Simulation summary

Within PET-OMat-S (machine-learned potential), V4WFe (Cmmm) (remark: without LO-TO splitting) is found to have a highest zone-center phonon of 325 cm-1.